DFT-r2SCAN run on CrRh2 (space group P63/mmc, no. 194) finished: ΔEf = -0.09 eV/atom
DFT-r2SCAN run on Au5As (space group P4/mmm, no. 123) finished: ΔEf = 0.12 eV/atom